Calculated properties

Within DFT-PBEsol, C6 Nb5 Ta1 (No. 25) (in the TaNb5N6 lattice) is found to have a mean NN distance of 2.215 Å and an average distance from the C site to its 6 nearest neighbors of 2.216 Å.

Ag2 Al1 B1 O6 Zr1 (No. 160) (in the K2AlBZrO6 lattice) was studied in DFT-PBE, where its mean NN distance equals 1.804 Å and its mean first-shell distance at the Ag site equals 2.900 Å.

A 2D sheet of Ga1 S1 was studied in DFT-r2SCAN, where its mean NN distance equals 2.342 Å, its separation of the outermost nuclei along the surface normal equals 4.602 Å, its a-axis lattice constant equals 3.601 Å and its average distance from the S site to its 3 nearest neighbors equals 2.342 Å.

Within DFT-PBEsol, Al1 Au2 (No. 139) (in the ScAu2 lattice) is found to have a mean NN distance of 2.802 Å and an average distance from the Al site to its 10 nearest neighbors of 2.867 Å.

Si8 Ta1 Ti1 Zr2 (No. 3) (+3.38% shear, axes [100] and [010]) was studied in DFT-PBEsol, where its mean NN distance equals 2.561 Å, its shortest Zr–X distance (X in the first shell) equals 2.639 Å and its maximum distance from Zr to its first-shell neighbors equals 2.897 Å.

Within DFT-PBEsol, monoclinic Ga2O3 (+2.4% biaxial strain in (001), no Poisson relaxation) is found to have a mean NN distance of 1.888 Å, a shortest O–X distance (X in the first shell) of 1.854 Å and a maximum distance from O to its first-shell neighbors of 2.120 Å.

Within DFT-PBEsol, CsCl-type PdIn (ε = -3% along [110], all other strain components zero) is found to have a mean NN distance of 2.753 Å, a shortest In–X distance (X in the first shell) of 2.753 Å and a maximum distance from In to its first-shell neighbors of 2.809 Å.

Within DFT-PBE, YGaN2 (I41/amd) (on the lattice of YScN2) is found to have a mean NN distance of 2.237 Å and an average distance from the Ga site to its 6 nearest neighbors of 2.313 Å.

Within DFT-PBE, B2 Co1 Fe1 Ni2 (No. 42) (+0.75% shear, axes [100] and [010]) is found to have a mean NN distance of 2.127 Å, a shortest B–X distance (X in the first shell) of 2.103 Å and a maximum distance from B to its first-shell neighbors of 2.170 Å.

Within DFT-PBEsol, Na1 Ni1 O2 (No. 2) (in the NaMnO2 lattice) is found to have a mean NN distance of 2.006 Å and an average distance from the Ni site to its 4 nearest neighbors of 1.888 Å.

ordered Sc0.5Ga0.5N (No. 166) (in the InGaN2 lattice) was studied in DFT-PBE, where its mean NN distance equals 2.239 Å and its average distance from the Sc site to its 6 nearest neighbors equals 2.274 Å.

Within DFT-PBEsol, Mg1 O4 Se1 (No. 63) (in the MnSeO4 lattice) is found to have a mean NN distance of 1.718 Å and an average distance from the Mg site to its 6 nearest neighbors of 2.153 Å.